Calculated properties

1. 4H-SiC (#186), vanadium replacing Si neighboring a C vacancy, 4H polytype, charge +1, spin 1, on the hexagonal site of C and the hexagonal site of Si, about C3v symmetry, nucleus: Si with 4 C at 1.88 to 1.91 Å, 5.23 Å from the atom with the most spin, mean of 6 alike: HSE (remark: rough, as it's sensitive to the k-mesh; the isotropic part lacks core polarization) isotropic part of the ²⁹Si hyperfine tensor -0.69 MHz, anisotropic ²⁹Si hyperfine constant b (A∥ = a + 2b) -0.50 MHz